Computed values

## tetragonal NiTa [P4/nmm, #129]
HISS results
elastic constant C13: 179.7 GPa
elastic constant C33: 374.4 GPa
elastic constant C44: 120.4 GPa
Poisson's ratio (Hill average): 0.307
longitudinal speed of sound in a polycrystal: 5.231 km/s
transverse speed of sound in a polycrystal: 2.760 km/s

## orthorhombic PtPd₂TcO₆ [Cmmm, #65]
PET-OMat-S (machine-learned potential) results
lowest optical phonon at the zone centre (negative if imaginary): 103.3 cm⁻¹

## Mo4RhPt3 [Amm2]
PBEsol results
remark: without LO-TO splitting
highest zone-center phonon frequency: 263 cm⁻¹

## Sn2Ge7CSi2 [P1]
SevenNet-0 (machine-learned potential) results
shear modulus (Hill average): 16.13 GPa
Young's modulus (Hill average): 43.95 GPa
highest zone-centre vibration of the computed cell: 591.3 cm⁻¹
Poisson's ratio (Hill average): 0.362
longitudinal speed of sound in a polycrystal: 3.859 km/s
transverse speed of sound in a polycrystal: 1.792 km/s

## rhombohedral ordered ZnSe₀.₅Te₀.₅ [R3m, #160]
PBEsol results
volume: 25 Å³ per atom

## orthorhombic ordered Sr₀.₅Ca₀.₅PtGe₃ [Amm2, #38], in the BaSrPt₂Ge₆ lattice
r2SCAN results
remark: without LO-TO splitting
highest zone-center phonon frequency: 230 cm⁻¹

## tetragonal ordered K₀.₅Rb₀.₅SrBi [P4mm, #99]
PBEsol results
highest zone-centre vibration of the computed cell: 144.2 cm⁻¹
energy of mixing from RbSrBi and KSrBi in the P4/nmm structure: 0.935 meV/atom

## orthorhombic AlZnLu [Imma, #74], in the LaZnAl lattice
HSE06 results
calculated band gap: 0.0 eV

## orthorhombic Ga₂AlZn₃Y₃La₃ [Imm2, #44]
MACE-MPA-0 (machine-learned potential) results
formation energy: -0.4 eV per atom

## rhombohedral CdPb₄STe₄ [R-3m, #166], pressure: 4 GPa
CAM-B3LYP results
calculated band gap: 2.8 eV

## orthorhombic Al₂In₂N₃P [Pmm2, #25]
r2SCAN+rVV10+SOC results
density of states within about 0.2 eV of the Fermi level: 0.063 states/eV per atom

## cubic antiperovskite Sr₃NSb, (001) biaxial strain, ε = -1%
AM05 results
energy relative to the unstrained cell: 2.197 meV/atom
mean in-plane stress, positive in tension: -1.258 GPa

## tetragonal ordered In₀.₂Al₀.₈As₀.₈Sb₀.₂ [I-4m2, #119]
PBEsol results
remark: doubtful
mean electronic relative permittivity: 11.03
long-wavelength refractive index (mean over directions): 3.321

## monoclinic antimony trioxide [P2₁/c, #14], (010) biaxial strain, ε = -1.2%
r2SCAN+D3(BJ) results
remark: doubtful: it relaxed to a cell whose proportions differ from the given one's by over 8%
lowest optical phonon at the zone centre (negative if imaginary): 19.68 cm⁻¹

## tetragonal Rb₂TeF₄Br₂ [I4/mmm, #139]
PBEsol results
bulk modulus: 14 GPa

## monoclinic NiMg₂ [C2/m, #12]
PBEsol+DMFT results
largest lasting moment of a d shell in the paramagnet: 0.061 μB
largest instantaneous moment of a d shell: 0.834 μB
mass enhancement of the quasiparticles: 1.156